DFT results

Si_3≡Si• centre near the interface of SiO2 on Si0.75Ge0.25(001) strained to Si, 0.8 Å into the Si0.75Ge0.25 from interface 2, total charge 0, reaction: Si-H + H2O → Si-OH + H2; r²SCAN (remark: one path at one site in one model; not checked against measurements); forward reaction barrier: 1.22 eV; E_a,rev: 1.42 eV; reaction energy: -0.19 eV
regular Si-N bond near the interface of nitrided SiO2 on the polar faces of 4H-SiC, 0.3 Å into the amorphous SiO2 from interface 1, the Si face, (0001), of 4H-SiC against nitrided SiO2, total charge 0, reaction: Si-N + H2 → Si-H + H-N; r²SCAN (remark: one path at one site in one model; more than one step, with one saddle converged; not checked against measurements); forward reaction barrier: 1.89 eV; E_a,rev: 1.14 eV
Si(001)/Si4O5N2 system, Si dangling bond (backed by three Si, a centre of the Pb family) near the interface, 0.9 Å into the Si from interface 1, total charge 0, reaction: Si-H + H′2 → Si-H′ + HH′; HSE06 (remark: one path at one site in one model; this method missed its lab check); forward reaction barrier: 2.02 eV; E_a,rev: 1.93 eV; reaction energy: 0.09 eV
O vacancy near the amorphous HfO2/amorphous InGa3Zn2O8 interface, 2.5 Å into the amorphous InGa3Zn2O8 from interface 1, total charge 0, reaction: the O vacancy + H2 → 2 H on its cations; RPBE (remark: one path at one site in one model; not checked against measurements); forward reaction barrier: 1.54 eV; E_a,rev: 1.20 eV; reaction energy: 0.34 eV
defect-free Si-O bonding site near the interface of an a-SiO2 film on a-InGaZnO4 (model 2), 2.1 Å into the amorphous SiO2 from interface 1, total charge 0, reaction: Si-O + a free H atom → Si• + H-O; LC-ωPBE (remark: one path at one site in one model; an end point may not be fully relaxed; a higher saddle may be missing; more than one step, with one saddle converged; the path dips below its start; not checked against measurements); forward reaction barrier: 1.00 eV
oxygen atom at a regular site near the amorphous Al2O3/amorphous InGaZnO4 interface, 2.4 Å into the amorphous InGaZnO4 from interface 1, total charge +1, reaction: O-H → H on another O, sought towards the channel's middle; HSE06 (remark: one path at one site in one model; may include a change elsewhere in the stack; not checked against measurements); forward reaction barrier: 0.21 eV
oxygen atom at a regular site near the amorphous Al2O3/amorphous InGa3Zn2O8 interface, 0.4 Å into the amorphous Al2O3 from interface 2, total charge +1, reaction: O-H → H on another O, sought towards the channel's middle; HSE06 (remark: one path at one site in one model; the start is hardly a minimum; not checked against measurements); forward reaction barrier: 0.01 eV; reaction energy: -0.90 eV
a Si dangling bond (backed by two Ge and one Si) near the interface of HfO2/SiO2 on Si0.75Ge0.25(001) strained to Si, 0.6 Å into the Si0.75Ge0.25 from interface 4, the lower (001) face of Si0.75Ge0.25 against SiO2, total charge 0, reaction: Si-H → bare Si + H on a nearby anion; HISS (remark: one path at one site in one model; the same calculation in HSE06 missed its lab check); forward reaction barrier: 2.48 eV
an N dangling bond (backed by two Al and one Ga) near the interface of Si3N4 on the polar faces of Al0.25Ga0.75N, 0.8 Å into the Al0.25Ga0.75N from interface 2, the N face, (000-1), of Al0.25Ga0.75N against Si3N4, total charge 0, reaction: N• + H2 → N-H + H; LC-ωPBE (remark: one path at one site in one model; the released atom ends up bonded, not free; the start is hardly a minimum; not checked against measurements); forward reaction barrier: 0.07 eV
threefold-coordinated Si atom (Si_3≡Si•) near the interface of HfO2/SiO2 on Si(001), 0.6 Å into the Si from interface 4, the lower (001) face of Si against SiO2, total charge 0, reaction: Si-F + H2O → Si-OH + HF; HISS (remark: one path at one site in one model; not checked against measurements); forward reaction barrier: 1.43 eV; E_a,rev: 1.09 eV; reaction energy: 0.34 eV
Si DB backed by three Si atoms near the Si(001)/SiO2 interface, interface model 3, 0.8 Å into the Si from interface 2, total charge 0, reaction: Si• + H2 → Si-H + H; LC-ωPBE (remark: one path at one site in one model; the same calculation in HSE06 missed its lab check); forward reaction barrier: 0.98 eV
nitrogen vacancy near the interface of silicon (001) with Si2N2O, 1.4 Å into the amorphous Si2N2O from interface 1, total charge +1, reaction: among the atoms of the N vacancy + H2, a step that breaks N-Si, Si-Si and H-H and forms Si-H and Si-H; HISS (remark: one path at one site in one model; a more direct path may be much lower; not checked against measurements); forward reaction barrier: 1.18 eV; E_a,rev: 1.40 eV